K2YO6I in Fm-3m, cubic (+2% biaxial strain in the (001) plane) was studied in HSE, where its density equals 4.527 g/cm³, its mean nearest-neighbour distance equals 2.122 angstrom, its minimum first-shell distance around Y equals 2.205 angstrom, its longest Y–X distance (X = first-shell neighbor) equals 2.304 angstrom and its out-of-plane strain ε_⊥ for the (001) orientation equals -0.794 %.

La2Pd2SnAs in P-6m2, hexagonal was studied in r²SCAN, where its density equals 7.767 g/cm³, its mean nearest-neighbour distance equals 2.814 angstrom, its lattice parameter a equals 4.495 angstrom, its unit-cell parameter c equals 8.360 angstrom and its ⟨d⟩ from the Sn site to its 3 NNs equals 2.595 angstrom.

Within GGA-PBEsol, Ru3CoNi2 in Pmmm, orthorhombic is found to have a density of 11.16 g/cm³, a mean nearest-neighbour distance of 2.554 angstrom, a lattice parameter a of 2.567 angstrom, a lattice parameter b of 3.611 angstrom, a unit-cell parameter c of 7.694 angstrom and a ⟨d⟩ from the Ru site to its 12 NNs of 2.562 angstrom.

Cs2K3LiF6 in C2, monoclinic was studied in r²SCAN, where its density equals 3.406 g/cm³, its mean nearest-neighbour distance equals 2.363 angstrom, its lattice parameter a equals 6.315 angstrom, its lattice parameter b equals 12.65 angstrom, its unit-cell parameter c equals 6.323 angstrom and its angle β between the conventional lattice vectors a and c equals 103.3 °.

Within r²SCAN, YCu5Te in P4/mmm, tetragonal is found to have a density of 7.252 g/cm³, a lattice parameter a of 3.958 angstrom, a unit-cell parameter c of 7.806 angstrom and a mean distance between the Cu site and its first-shell neighbors of 2.806 angstrom.

Within r²SCAN, GaAl3N3As in Amm2 is found to have a density of 4.223 g/cm³, a mean nearest-neighbour distance of 1.999 angstrom, a lattice parameter a of 3.308 angstrom, a lattice parameter b of 6.808 angstrom, a unit-cell parameter c of 9.345 angstrom and a ⟨d⟩ from the As site to its 4 NNs of 2.267 angstrom.

Within r2SCAN+rVV10, WZr2S3Se3 in P3m1, trigonal is found to have a density of 5.759 g/cm³, a mean nearest-neighbour distance of 2.556 angstrom, a lattice parameter a of 3.596 angstrom, a unit-cell parameter c of 18.00 angstrom and a ⟨d⟩ from the W site to its 6 NNs of 2.530 angstrom.

TaNb2C2 in Immm was studied in r²SCAN, where its density equals 9.942 g/cm³, its mean nearest-neighbour distance equals 2.154 angstrom, its lattice parameter a equals 3.106 angstrom, its lattice parameter b equals 4.498 angstrom, its unit-cell parameter c equals 9.343 angstrom and its ⟨d⟩ from the Ta site to its 4 NNs equals 2.195 angstrom.

BaEu5Ca2Mg4 in I4/mmm, tetragonal was studied in GGA-PBEsol, where its density equals 4.231 g/cm³, its mean nearest-neighbour distance equals 3.484 angstrom, its lattice parameter a equals 5.708 angstrom, its unit-cell parameter c equals 25.89 angstrom, its average distance d_avg from Ba to the 8 nearest atoms equals 3.578 angstrom and its average distance d_avg from Eu to the 8 nearest atoms equals 3.584 angstrom.

Within r²SCAN, sodium tetrachloroindate in I-4, tetragonal is found to have a density of 2.311 g/cm³, a mean nearest-neighbour distance of 2.439 angstrom and a mean distance between the Cl site and its first-shell neighbors of 2.379 angstrom.

Within r²SCAN, ordered MgSe0.5S0.5 in P3m1, trigonal (2 + 2 superlattice) is found to have a density of 2.724 g/cm³, a mean nearest-neighbour distance of 2.486 angstrom, a lattice parameter a of 4.118 angstrom, a unit-cell parameter c of 13.25 angstrom, an average distance d_avg from Se to the 4 nearest atoms of 2.548 angstrom and an average distance d_avg from S to the 4 nearest atoms of 2.473 angstrom.

Ag3AlGa2Se6 in C2, monoclinic was studied in r²SCAN, where its density equals 5.390 g/cm³, its mean nearest-neighbour distance equals 2.479 angstrom, its lattice parameter a equals 13.88 angstrom, its lattice parameter b equals 5.582 angstrom, its unit-cell parameter c equals 8.457 angstrom and its angle β between the conventional lattice vectors a and c equals 115.0 °.